{"compound": "ZrTl", "space_group": "P4/nmm, no. 129", "method": "PBEsol", "density of states within about 0.2 eV of the Fermi level [states/eV per atom]": 1.163, "mean Fermi velocity [10⁵ m/s]": 3.092}
{"compound": "Zr₂NS", "space_group": "R3̄m, no. 166", "method": "PW91", "density of states within about 0.2 eV of the Fermi level [states/eV per atom]": 0.387, "mean Fermi velocity [10⁵ m/s]": 5.661}
{"compound": "ReSeTe", "space_group": "P6̄m2, no. 187", "system": "with the lattice vectors of WSeTe", "method": "PBE", "density of states within about 0.2 eV of the Fermi level [states/eV per atom]": 0.874, "spin polarisation near the Fermi level [%]": 10.39, "largest spin moment on one atom [μB]": 0.444}
{"compound": "Cu₇In₃", "space_group": "C2, no. 5", "system": "under uniaxial strain of +2% in the [010] direction", "method": "rSCAN", "density of states within about 0.2 eV of the Fermi level [states/eV per atom]": 0.260}
{"compound": "Ag₃Zn₃CdSn", "space_group": "Pmm2, no. 25", "method": "r2SCAN", "remark": "doubtful", "density of states within about 0.2 eV of the Fermi level [states/eV per atom]": 0.264}
{"compound": "YAuO₃", "space_group": "R32, no. 155", "system": "with the lattice vectors of YInO₃", "method": "PBEsol", "density of states within about 0.2 eV of the Fermi level [states/eV per atom]": 0.924}
{"compound": "CoPd₂Ni", "space_group": "Pmm2, no. 25", "method": "LDA", "density of states within about 0.2 eV of the Fermi level [states/eV per atom]": 1.098, "mean Fermi velocity [10⁵ m/s]": 2.883, "spin polarisation near the Fermi level [%]": -70.71, "largest spin moment on one atom [μB]": 1.897}
{"compound": "TiMoCN", "space_group": "R3m, no. 160", "method": "PBE", "density of states within about 0.2 eV of the Fermi level [states/eV per atom]": 0.394, "mean Fermi velocity [10⁵ m/s]": 5.218}
{"compound": "NbMo3", "space_group": "Cmmm", "system": "+1% uniaxial strain along [010]", "method": "SCAN", "density of states within about 0.2 eV of the Fermi level [states/eV per atom]": 0.472, "mean Fermi velocity [10⁵ m/s]": 7.483}
{"compound": "Sr₂ScReO₆", "space_group": "Fm3̄m, no. 225", "method": "r2SCAN", "density of states within about 0.2 eV of the Fermi level [states/eV per atom]": 0.283}
{"compound": "YbMn₂Sb₂", "space_group": "P3̄m1, no. 164", "system": "-2% biaxial strain parallel to (0001)", "method": "PBE", "remark": "doubtful: the average over energy may be far from the value at the Fermi level itself, and can even change the other way", "density of states within about 0.2 eV of the Fermi level [states/eV per atom]": 0.883}
{"compound": "Cr₂NF₂Cl", "space_group": "Pmmm, no. 47", "method": "PBEsol", "density of states within about 0.2 eV of the Fermi level [states/eV per atom]": 0.410, "spin polarisation near the Fermi level [%]": 30.15, "largest spin moment on one atom [μB]": 2.161}
{"compound": "Cu2AuAg", "space_group": "Pmm2", "method": "PBE", "density of states within about 0.2 eV of the Fermi level [states/eV per atom]": 0.323, "mean Fermi velocity [10⁵ m/s]": 9.109}
{"compound": "MnFe3", "space_group": "P-6m2", "method": "PBE", "density of states within about 0.2 eV of the Fermi level [states/eV per atom]": 1.256, "mean Fermi velocity [10⁵ m/s]": 3.074}
{"compound": "epsilon-TiH₂", "space_group": "I4/mmm, no. 139", "system": "+1.6% biaxial strain parallel to (001)", "method": "LDA", "density of states within about 0.2 eV of the Fermi level [states/eV per atom]": 0.323, "mean Fermi velocity [10⁵ m/s]": 2.832}
{"compound": "B31 RhGe", "system": "shear strain of +3.6% between the [001] and [010] directions", "method": "PBE", "density of states within about 0.2 eV of the Fermi level [states/eV per atom]": 0.477, "energy relative to the unstrained cell [meV/atom]": 4.490, "shear stress [GPa]": 2.568}
{"compound": "WCrN", "space_group": "P4/nmm", "method": "PBE", "density of states within about 0.2 eV of the Fermi level [states/eV per atom]": 0.523}
{"compound": "CoCu", "space_group": "P-6m2", "method": "r2SCAN", "density of states within about 0.2 eV of the Fermi level [states/eV per atom]": 0.534, "mean Fermi velocity [10⁵ m/s]": 5.227, "spin polarisation near the Fermi level [%]": -46.63, "largest spin moment on one atom [μB]": 1.853}
{"compound": "InBNP", "space_group": "Pmm2, no. 25", "method": "LDA", "density of states within about 0.2 eV of the Fermi level [states/eV per atom]": 0.306}
{"compound": "Ta2Mo3Co3", "space_group": "Amm2", "method": "LDA+SOC", "density of states within about 0.2 eV of the Fermi level [states/eV per atom]": 1.288}
{"compound": "Nb4TiN5", "space_group": "I4/mmm", "system": "+1% biaxial strain in the (100) plane, other dimensions held", "method": "PBE", "remark": "doubtful", "density of states within about 0.2 eV of the Fermi level [states/eV per atom]": 0.471}
{"compound": "TiRu₂Ag", "space_group": "P4/mmm, no. 123", "method": "PBE", "density of states within about 0.2 eV of the Fermi level [states/eV per atom]": 1.163, "mean Fermi velocity [10⁵ m/s]": 3.094}
{"compound": "TaVN₂", "space_group": "Pmm2, no. 25", "method": "LDA (VWN)", "density of states within about 0.2 eV of the Fermi level [states/eV per atom]": 0.107}
{"compound": "Ag3Pd3Sn2", "space_group": "Pm", "method": "AM05", "density of states within about 0.2 eV of the Fermi level [states/eV per atom]": 0.356}